Computed values

Q: What does HSE06 hybrid DFT give for a freestanding sheet of SSeSn$_{4}$Te$_{2}$ (remark: doubtful)?
A: The E$_{vac}$ − E$_{CBM}$ is 3.59 eV.

Task: estimate the DFT (PBE) result for FeSi-type OsSi (+1% biaxial strain in the (111) plane).
Answer: E$_{strain}$ 3.871 meV atom⁻¹ and ⟨σ$_{∥}$⟩ (tension positive) 4.470 GPa